Simulation summary

According to r2SCAN+rVV10, a sheet of WReSe4 (+3.6% biaxial strain in its plane) has a N(E) within ~0.2 eV of EF of 0.325 states/eV per atom.